Simulation summary

Mg3NiPd12 [P4/mmm, #123] / r2SCAN / dNN(Ni–Pd) 2.69 Å / first-neighbor distance r(Pd–Pd) 2.69 Å / dNN(Mg–Pd) 2.76 Å
Sr3In2(SeO3)6 [R-3c] / r2SCAN / energy above the hull (EAH) 0.0 meV per atom / cohesion energy 4.31 eV/atom / mass per unit volume 4.43 g/cm³
CrSeS [R3m, #160] / r²SCAN+rVV10 / dNN(Cr–S) 2.32 Å / dNN(Cr–Se) 2.52 Å
La2RuIn [Amm2, #38] / r2SCAN / real part of the dielectric constant at a wavelength of 633 nm -0.41 / imaginary part of the dielectric function at 633 nm 24
Pt2InSe3 [P-3m1] / r2SCAN (remark: metallic, and in good metals electrons carry most of the heat) / B/G ratio 1.89 / longitudinal sound velocity 3.05 km/s / shear sound velocity 1.70 km/s / mean sound velocity vm 1.89 km/s / characteristic Debye temperature Θ 202 K / minimum lattice thermal conductivity 0.46 W/(m K)
Ca2LaPd2 [P21/m, #11] / r2SCAN / ε″ (interband, 3 eV) 7.7 / ε″ (interband, 5 eV) 4.5
Cu2Mg7O9 [P-1, #2] / r²SCAN shifted to the HSE06 gap / photon energy at which the direct absorption coefficient reaches 1 μm⁻¹ 3.66 eV / theoretical excess of the optical onset over the energy gap 0.06 eV / photon energy at which the direct absorption coefficient reaches 10 μm⁻¹ 3.79 eV / optical absorption coefficient for vertical transitions at a wavelength of 589 nm 0.00 per μm / photovoltaic efficiency limit of a 0.5 μm film from direct optical transitions 0.6 %
Rh3GaAl2 [P4/mmm, #123] / r2SCAN / Fermi-level density of states 0.24 per eV per atom
Nb3SnB2 [P63/mmc, #194] / r2SCAN / ε″ (interband, 0.5 eV) 27 / ε″ (interband, 0.75 eV) 41 / ε″ (interband, 1 eV) 26 / ε″ (interband, 1.25 eV) 23 / ε″ (interband, 1.5 eV) 26 / ε″ (interband, 2 eV) 19
K3CdCl5 [I4/mcm, #140] / r²SCAN+rVV10 shifted to the HSE06 gap / n∞ 1.65 / high-frequency dielectric constant 2.72 / RI at 589 nm 1.67 / optical anisotropy Δn in the long-wavelength limit 0.016 / double refraction for 589 nm light 0.017 / Abbe number Vd 42
CaSc3Au4 [R-3m, #166] / r2SCAN / elastic constant C11 153 GPa / elastic constant C12 76.8 GPa / elastic constant C13 64.8 GPa / elastic constant C33 99.0 GPa / elastic constant C44 34.8 GPa / elastic constant C14 -8.0 GPa
K2BaS12O12 [P2/c] / r2SCAN / B/G ratio 2.25 / longitudinal sound velocity 3.16 km/s / shear sound velocity 1.67 km/s / mean sound velocity vm 1.86 km/s / characteristic Debye temperature Θ 203 K / minimum lattice thermal conductivity 0.49 W/(m K)